DFT results

[r²SCAN] Li2 Nb1 O6 Ta1 (R3, rhombohedral) (remark: signs depend on the cell's orientation): piezoelectric strain coefficient (d11) = -0.5 pC/N, piezoelectric strain coefficient (d14) = 0.6 pC/N, piezoelectric strain coefficient (d15) = 48.3 pC/N, piezoelectric strain coefficient (d22) = 15.9 pC/N, piezoelectric strain coefficient (d31) = -1.0 pC/N, piezoelectric strain coefficient (d33) = 7.4 pC/N
[HSE06+SOC] Ba1 O3 Pd1 (P63mc, hexagonal), holes in the valence band: Seebeck coefficient at 900 K (doping 1e+18 per cm³) = 841 μV/K, Seebeck coefficient at 900 K (doping 1e+19 per cm³) = 642 μV/K, Seebeck coefficient at 900 K (doping 1e+20 per cm³) = 444 μV/K, Seebeck coefficient at 900 K (doping 1e+21 per cm³) = 244 μV/K
[r²SCAN] Ba1 O8 Pt1 V2 (C2/m, monoclinic): static permittivity = 10.6
[r²SCAN] alpha-diterbium trisulfide, evaluated at temperature T = 300 K: median speed (heat carriers along the worst direction) = 1.8 km/s, median lifetime (heat carriers along the worst direction) = 12 ps
[HSE06+SOC] ε-indium(II) selenide: undoped carriers of each sign (600 K) = 2e+14 per cm³, undoped carriers of each sign (900 K) = 1.5e+16 per cm³
[r²SCAN+rVV10 and HSE06] CsMnAs (P4/nmm): highest polar longitudinal frequency = 229 cm-1
[r²SCAN] SrAg5 (P6/mmm): rms displacement along one axis at 298 K (Sr) = 0.132 Å, rms displacement along one axis at 298 K (Ag) = 0.113 Å
[r²SCAN+U] Sr2Mn(OH)6 (P21/c) (remark: without LO-TO splitting): top optical phonon = 3724 cm-1
[HSE06+SOC] Mg2 O8 Te3 (C2/c, monoclinic), electron transport: Seebeck coefficient at 600 K (doping 1e+18 per cm³) = -743 μV/K, Seebeck coefficient at 600 K (doping 1e+19 per cm³) = -545 μV/K, Seebeck coefficient at 600 K (doping 1e+20 per cm³) = -348 μV/K, Seebeck coefficient at 600 K (doping 1e+21 per cm³) = -152 μV/K
[r²SCAN] magnesium hydroxide fluoride (Pnma, orthorhombic): nearest neighbours (O–H) = 0.96 Å, nearest neighbours (Mg–F) = 2.01 Å
[r²SCAN] wurtzite gallium monophosphide (P63mc, hexagonal): powder d = 23.9 pm/V, largest d with pump and harmonic polarised alike = 56.1 pm/V, Miller ratio = 0.044 pm/V
[r²SCAN] Cu4 Mo5 O17 (P-1, triclinic) (remark: without LO-TO splitting): top optical phonon = 909 cm-1